First-principles data

Calculations on Ca2 Ir1 Ni3 (R-3m, no. 166) with r²SCAN yield an E_form of -0.28 eV per atom.
With r²SCAN, we obtain for Cs2BaCu2H6 (C2/m) an E_form of -0.22 eV per atom.
With r²SCAN, we obtain for Pd2PtAu9 (P4/mmm) an E_form of -0.05 eV per atom.
With r²SCAN, we obtain for Ag1 Pt4 Zn5 (P4/mmm, no. 123) an E_form of -0.51 eV per atom.
With r²SCAN, we obtain for Gd1 O6 Pa1 Ra2 (Fm-3m, no. 225) an E_form of -3.53 eV per atom.
With r²SCAN, we obtain for Al1 Nb6 Ta1 (Pm-3, no. 200) an E_form of -0.13 eV per atom.
With r²SCAN, we obtain for YZrRhIr (P4mm) an E_form of -0.88 eV per atom.
With r²SCAN+rVV10, we obtain for Na1 Rb1 S3 Ti1 (Cmcm, no. 63) an E_form of -1.55 eV per atom.
Calculations on Ta1 W7 (P4/mmm, no. 123) with r²SCAN yield an E_form of -0.05 eV per atom.
Calculations on C16H11N5O7 (P-1) with r²SCAN+rVV10 yield an E_form of -0.10 eV per atom.
With r²SCAN, we obtain for Ag1 Co1 La2 (P21/m, no. 11) an E_form of -0.10 eV per atom.
Calculations on F8 Hg2 K1 Li1 (P-1, no. 2) with r²SCAN yield an E_form of -1.88 eV per atom.
With r²SCAN, we obtain for BaSrSi (P4/nmm) an E_form of -0.44 eV per atom.
Calculations on Br2 Fr1 (I4/mmm, no. 139) with r²SCAN+rVV10 yield an E_form of -1.34 eV per atom.
With r²SCAN+rVV10, we obtain for EuCl3·6H2O (P2/c, no. 13) an E_form of -1.33 eV per atom. Experimentally, it has a formation enthalpy of -1.312 eV/atom (298 K).
With r²SCAN+U, we obtain for Li2 Mn1 O2 (P-3m1, no. 164) an E_form of -2.00 eV per atom.
Calculations on C24H8 (Cmc21, no. 36) with r²SCAN+rVV10 yield an E_form of 0.61 eV per atom.
Calculations on Li4PaNp3S8 (R-3m) with r²SCAN yield an E_form of -1.84 eV per atom.
Calculations on Ce3 N8 Nd1 Sm4 (R-3m, no. 166) with r²SCAN yield an E_form of -1.72 eV per atom.
Calculations on C12H16Br2O2 (P-1, no. 2) with r²SCAN+rVV10 yield an E_form of -0.19 eV per atom.
Calculations on NiPt4Ga (Cmmm) with r²SCAN yield an E_form of -0.36 eV per atom.
With r²SCAN, we obtain for Ba1 Mg6 Zn4 (P-6m2, no. 187) an E_form of -0.14 eV per atom.
With r²SCAN, we obtain for As1 Co1 Te1 (P21/c, no. 14) an E_form of -0.22 eV per atom.
With r²SCAN+rVV10, we obtain for Ge1 Se2 Te3 Y6 (C2/m, no. 12) an E_form of -1.73 eV per atom.
Calculations on Cl6 Mo1 Pb1 (C2/c, no. 15) with r²SCAN+U+rVV10 yield an E_form of -1.19 eV per atom.
With r²SCAN, we obtain for Ga1 Pt5 Sc2 (Pbam, no. 55) an E_form of -1.11 eV per atom.
With r²SCAN+U, we obtain for Co1 Cs2 O12 U3 (R-3m, no. 166) an E_form of -2.65 eV per atom.
With r²SCAN+U, we obtain for double perovskite Ca2CrReO6 an E_form of -2.65 eV per atom.
Calculations on Ta2Nb3Au (P4/mmm) with r²SCAN yield an E_form of -0.04 eV per atom.
With r²SCAN, we obtain for NiRh2Zn8 (Immm) an E_form of -0.26 eV per atom.
With r²SCAN, we obtain for S2 Sn1 Ti1 (P63/mmc, no. 194) an E_form of -1.09 eV per atom.
Calculations on Ca3 Ce1 O12 Ti4 (Pm, no. 6) with r²SCAN+U yield an E_form of -3.49 eV per atom.